Task: estimate the the RPA on the bulk modulus (on r²SCAN's orbitals) result for Ga₂SiTe in No. 122.
Answer: RPA bulk modulus 64 GPa

Q: What does DFT-r2SCAN give for a Fe₃Ta(1 1 0) slab in No. 63?
A: The work function φ is 4.14 eV.

Task: estimate the r²SCAN+rVV10 result for BeCd₂Te₃ in No. 36.
Answer: average volume per atom 29.9 Å³/atom

Q: What does r²SCAN+rVV10 give for the (110) surface of Cs2Ba3Bi4 in P21/c (remark: may be polar)?
A: The surface energy γ is 0.52 J/m².

Task: estimate the DFT-r2SCAN result for Sn5Ge4 in C2/m.
Answer: formation energy from the elements 0.03 eV/atom

Task: estimate the r²SCAN+rVV10 result for GaInS in No. 156.
Answer: average volume per atom 21.5 Å³/atom

Task: estimate the DFT-r2SCAN result for Pd₇Se₂ in No. 14.
Answer: K0 145 GPa

Q: What does DFT-r2SCAN give for CoGe7 in R-3m?
A: The average volume per atom is 19.6 Å³/atom.

Q: What does r²SCAN+rVV10 give for K2NaAs in P63/mmc?
A: The average volume per atom is 31.6 Å³/atom.

Q: What does DFT-r2SCAN give for Ru2O5 in Cmmm?
A: The net magnetization is 0.00 μ_B/atom.

Task: estimate the r²SCAN+rVV10 result for CuO₅SbZr in No. 160.
Answer: average volume per atom 11.5 Å³/atom

Q: What does DFT-r2SCAN give for Cu₃Ir₁₈Ta₁₉ in No. 129?
A: The net magnetization is 0.00 μ_B/atom.

Task: estimate the DFT-r2SCAN result for HfSi₃ in No. 51.
Answer: formation energy from the elements -0.39 eV/atom

Q: What does r²SCAN+rVV10 give for Bi₃InTe₆ in No. 160?
A: The formation energy from the elements is -0.29 eV/atom.

Task: estimate the DFT-HSE06 result for AuBaSe₃Y in No. 12.
Answer: calculated E_gap 2.50 eV

Task: estimate the DFT-r2SCAN result for C₃Fe₂V₂ in No. 12.
Answer: formation energy from the elements -0.18 eV/atom

Q: What does DFT-r2SCAN give for rock salt hafnium nitride in No. 225?
A: The K0 is 284 GPa.
Measurements on HfN (Fm-3m) find a bulk modulus of 260 GPa.

Task: estimate the DFT-HSE06 result for K2ScIO6 in Fm-3m.
Answer: calculated E_gap 3.74 eV

Task: estimate the DFT-r2SCAN result for an AsGaPoZn(112̄0) slab in No. 186.
Answer: surface energy γ 0.31 J/m²

Task: estimate the DFT-HSE06 result for AlPO₄ (aluminum phosphate) in No. 1.
Answer: calculated E_gap 6.33 eV
In experiments on AlPO4 (phase not stated), the optical gap is 8.1 eV.

Task: estimate the DFT-r2SCAN result for Cu₃S₅Ti₂Tl in No. 63.
Answer: crystallographic density Dx 5.56 g cm⁻³, energy relative to competing phases 110 meV atom⁻¹ and crystal binding energy relative to isolated atoms 4.33 eV/atom

Q: What does DFT-r2SCAN give for Ac4Mn3AlSi4B12 in C222?
A: The crystallographic density Dx is 6.49 g cm⁻³, the energy relative to competing phases is 44 meV atom⁻¹, the crystal binding energy relative to isolated atoms is 5.55 eV/atom and the DOS(EF) is 0.27 per eV per atom.

Task: estimate the DFT-r2SCAN result for Mg3SiO4F2 in Pnma.
Answer: net magnetization 0.00 μ_B/atom

Task: estimate the DFT-r2SCAN result for Cu4Ti3O8 in R-3m.
Answer: shear modulus 52 GPa and Young's modulus 140 GPa